DFT results

With DFT-r2SCAN, we obtain for an O atom (bonded to 1 In and 3 Zn; 3.48 Å from the defect) at an O vacancy holding one H (charge -1; as H on metal; the missing O was bonded to 1 Ga and 2 Zn; nearest metals Zn at 1.9 Å, Ga at 2.0 Å, Zn at 2.1 Å, Ga at 2.6 Å and Zn at 2.9 Å) in amorphous form of InGaZnO4 (remark: such values missed their lab check; a learned potential made the glass; metals trap two of the electrons, and in HSE06 such forms are almost never as stable as charge +1; includes a lasting rearrangement of the glass; the sign means little, as η is near 1) a quadrupole coupling C_Q of ¹⁷O of 3.27 MHz and a field-gradient asymmetry η of 0.95.
Calculations on an O atom (bonded to 3 Ga; 2.59 Å from the defect) at an O vacancy (charge 0; the missing O was bonded to 3 Ga; nearest metals Ga at 1.5 Å, Ga at 1.6 Å, Ga at 2.3 Å, In at 3.1 Å and Ga at 3.4 Å) in a-InGaO (In:Ga = 1:5) with DFT-r2SCAN (remark: such values missed their lab check; a learned potential made the glass) yield a quadrupole coupling C_Q of ¹⁷O of 6.58 MHz and a field-gradient asymmetry η of 0.51.
With HSE06 on r²SCAN geometries, we obtain for an O atom (bonded to 2 Ga and 1 Zn; 3.45 Å from the defect) at an O vacancy (charge +2; the missing O was bonded to 3 Ga; nearest metals Ga at 2.3 Å, Ga at 2.6 Å, Ga at 2.8 Å, Ga at 2.8 Å and Zn at 2.9 Å) in amorphous In-Ga-Zn oxide (In:Ga:Zn = 1:3:2) (remark: such values missed their lab check; a learned potential made the glass) a quadrupole coupling C_Q of ¹⁷O of 4.74 MHz.
With LAK on r²SCAN geometries, we obtain for an O atom (bonded to 3 In and 1 Ga; 3.23 Å from the defect) at an O vacancy (charge 0; the missing O was bonded to 3 In; nearest metals In at 1.8 Å, In at 1.8 Å, In at 3.0 Å, In at 3.2 Å and In at 3.5 Å) in amorphous In-Ga-Zn-O (In:Ga:Zn = 10:1:1) (remark: such values missed their lab check; a learned potential made the glass) a quadrupole coupling C_Q of ¹⁷O of -2.17 MHz.
With DFT-r2SCAN, we obtain for an O atom (bonded to 4 Ga at 1.91 to 2.16 Å) in amorphous Ga-Zn oxide (Ga:Zn = 5:1) (defect-free, quenched sample 1) (remark: such values missed their lab check; a learned potential made the glass) a quadrupole coupling C_Q of ¹⁷O of -2.69 MHz and a field-gradient asymmetry η of 0.70.
Calculations on an O atom (bonded to 2 In and 1 Ga; 3.56 Å from the defect) at an O vacancy (charge +2; the missing O was bonded to 2 In and 2 Zn; nearest metals Zn at 2.0 Å, In at 2.4 Å, In at 2.4 Å, Zn at 3.0 Å and Ga at 3.4 Å) in amorphous In-Ga-Zn oxide (In:Ga:Zn = 1:1:2) with DFT-r2SCAN (remark: such values missed their lab check; a learned potential made the glass; includes a lasting rearrangement of the glass) yield a quadrupole coupling C_Q of ¹⁷O of -3.68 MHz and a field-gradient asymmetry η of 0.62.
With LAK on r²SCAN geometries, we obtain for an O atom (bonded to 3 In and 1 Zn; 3.90 Å from the defect) at interstitial H (charge -1; as a hydroxyl; nearest metals In at 2.4 Å, In at 2.7 Å, In at 2.7 Å, In at 2.7 Å and In at 2.8 Å) in a-InZnO (In:Zn = 5:1) (remark: such values missed their lab check; a learned potential made the glass; it may ionize in a larger cell; metals trap two of the electrons, and in HSE06 such forms are almost never as stable as charge +1) a quadrupole coupling C_Q of ¹⁷O of 2.51 MHz.
Calculations on an O atom (bonded to 2 In and 2 Zn; 2.99 Å from the defect) at an O vacancy holding two H (charge +2; as one H on metal and a hydroxyl; the missing O was bonded to 2 In and 2 Zn; nearest metals Zn at 2.0 Å, In at 2.1 Å, In at 2.6 Å, Zn at 3.0 Å and Zn at 3.0 Å) in a-InZnO (In:Zn = 1:2) with LAK on r²SCAN geometries (remark: such values missed their lab check; a learned potential made the glass) yield a quadrupole coupling C_Q of ¹⁷O of -3.41 MHz.
With HSE06 on r²SCAN geometries, we obtain for an O atom (bonded to 1 In and 3 Zn at 1.93 to 2.14 Å) in amorphous In-Ga-Zn-O (In:Ga:Zn = 1:3:6) (pristine structure from quench run 3) (remark: such values missed their lab check; a learned potential made the glass) a quadrupole coupling C_Q of ¹⁷O of -2.23 MHz.
Calculations on an O atom (bonded to 1 Ga and 2 Zn; 2.86 Å from the defect) at an O vacancy holding one H (charge -1; as H on metal; the missing O was bonded to 2 Ga and 1 Zn; nearest metals Ga at 1.6 Å, Ga at 1.7 Å, Zn at 2.1 Å, Zn at 2.6 Å and Zn at 3.5 Å) in a-GaZnO (Ga:Zn = 1:2) with DFT-r2SCAN (remark: such values missed their lab check; a learned potential made the glass; metals trap two of the electrons, and in HSE06 such forms are almost never as stable as charge +1) yield a quadrupole coupling C_Q of ¹⁷O of 5.14 MHz and a field-gradient asymmetry η of 0.55.
With r²SCAN with semicore states, we obtain for an O atom (bonded to 1 Ga and 2 Zn at 1.85 to 2.01 Å) in amorphous In-Ga-Zn-O (In:Ga:Zn = 2:2:1) (pristine structure from quench run 2) (remark: such values missed their lab check; a learned potential made the glass; the sign means little, as η is near 1) a quadrupole coupling C_Q of ¹⁷O of -4.53 MHz.
Calculations on an O atom (bonded to 1 In and 2 Ga; 2.88 Å from the defect) at an O vacancy (charge +2; the missing O was bonded to 2 In and 2 Ga; nearest metals In at 2.2 Å, Ga at 2.4 Å, In at 2.5 Å, Ga at 2.6 Å and Ga at 3.4 Å) in amorphous In-Ga oxide (In:Ga = 3:1) with HSE06 on r²SCAN geometries (remark: such values missed their lab check; a learned potential made the glass; includes a lasting rearrangement of the glass) yield a quadrupole coupling C_Q of ¹⁷O of 5.18 MHz.
With HSE06 on r²SCAN geometries, we obtain for an O atom (bonded to 3 In and 1 Ga; 3.94 Å from the defect) at interstitial H (charge +1; as a hydroxyl; nearest metals Ga at 2.5 Å, Zn at 2.5 Å, Zn at 2.6 Å, Zn at 2.7 Å and In at 2.8 Å) in amorphous In-Ga-Zn-O (In:Ga:Zn = 1:1:4) (remark: such values missed their lab check; a learned potential made the glass) a quadrupole coupling C_Q of ¹⁷O of 2.18 MHz.
Calculations on an O atom (bonded to 3 In at 2.07 to 2.17 Å) in amorphous In-Ga-Zn-O (In:Ga:Zn = 2:1:1) (pristine structure from quench run 1) with r²SCAN with semicore states (remark: such values missed their lab check; a learned potential made the glass) yield a quadrupole coupling C_Q of ¹⁷O of 4.31 MHz.
With r²SCAN with semicore states, we obtain for an O atom (bonded to 2 In, 1 Ga and 1 Zn at 1.84 to 2.36 Å) in amorphous In-Ga-Zn-O (In:Ga:Zn = 3:1:2) (pristine structure from quench run 2) (remark: such values missed their lab check; a learned potential made the glass) a quadrupole coupling C_Q of ¹⁷O of 3.27 MHz.
With DFT-r2SCAN, we obtain for an O atom (bonded to 2 In and 2 Ga; 3.31 Å from the defect) at an O vacancy holding two H (charge 0; as two H on metals; the missing O was bonded to 1 In and 2 Ga; nearest metals Ga at 1.9 Å, Ga at 2.0 Å, In at 2.2 Å, In at 3.2 Å and Ga at 3.2 Å) in a-InGaO (In:Ga = 1:1) (remark: such values missed their lab check; a learned potential made the glass) a quadrupole coupling C_Q of ¹⁷O of -3.30 MHz and a field-gradient asymmetry η of 0.41.
Calculations on an O atom (bonded to 4 In at 2.17 to 2.23 Å) in amorphous In2O3 (defect-free, quenched sample 2) with LAK on r²SCAN geometries (remark: such values missed their lab check; a learned potential made the glass) yield a quadrupole coupling C_Q of ¹⁷O of 2.46 MHz.
With LAK on r²SCAN geometries, we obtain for an O atom (bonded to 1 In, 1 Ga and 1 Zn; 3.20 Å from the defect) at an O vacancy (charge 0; the missing O was bonded to 3 In; nearest metals In at 1.8 Å, In at 2.0 Å, In at 2.6 Å, Ga at 3.4 Å and Ga at 4.0 Å) in amorphous In-Ga-Zn oxide (In:Ga:Zn = 1:2:1) (remark: such values missed their lab check; a learned potential made the glass; includes a lasting rearrangement of the glass) a quadrupole coupling C_Q of ¹⁷O of 4.80 MHz.
With HSE06 on r²SCAN geometries, we obtain for an O atom (bonded to 2 In and 2 Zn; 2.11 Å from the defect) at an O vacancy holding two H (charge +2; as one H on metal and a hydroxyl; the missing O was bonded to 1 In and 3 Zn; nearest metals Zn at 2.0 Å, Zn at 2.3 Å, Zn at 2.4 Å, In at 2.4 Å and Zn at 3.2 Å) in a-InZnO (In:Zn = 1:3) (remark: such values missed their lab check; a learned potential made the glass) a quadrupole coupling C_Q of ¹⁷O of -1.24 MHz.
With DFT-r2SCAN, we obtain for an O atom (bonded to 4 Zn at 1.97 to 2.02 Å) in amorphous In-Zn oxide (In:Zn = 1:5) (defect-free, quenched sample 2) (remark: such values missed their lab check; a learned potential made the glass) a quadrupole coupling C_Q of ¹⁷O of 2.92 MHz and a field-gradient asymmetry η of 0.69.
With HSE06 on r²SCAN geometries, we obtain for an O atom (bonded to 3 Ga and 1 Zn; 2.66 Å from the defect) at interstitial H (charge -1; as H on metal; nearest metals Zn at 1.6 Å, Ga at 2.6 Å, Ga at 2.7 Å, Ga at 3.1 Å and Ga at 3.1 Å) in amorphous In-Ga-Zn-O (In:Ga:Zn = 2:3:1) (remark: such values missed their lab check; a learned potential made the glass; usually not the lowest form at this charge) a quadrupole coupling C_Q of ¹⁷O of -3.38 MHz.
With DFT-r2SCAN, we obtain for an O atom (bonded to 3 In; 2.94 Å from the defect) at interstitial H (charge +1; as a hydroxyl; nearest metals In at 2.6 Å, In at 2.6 Å, In at 3.0 Å, Ga at 3.2 Å and In at 3.8 Å) in amorphous In-Ga-Zn-O (In:Ga:Zn = 3:1:1) (remark: such values missed their lab check; a learned potential made the glass) a quadrupole coupling C_Q of ¹⁷O of 4.88 MHz and a field-gradient asymmetry η of 0.28.